DFT results

DFT-LDA predicts that tetragonal gold gallium selenide AuGaSe2(101) surface (P42/m) (4.4 Å thick) (remark: doubtful: it includes the strain energy of another functional's geometry) has an E_surf of 0.33 J/m2.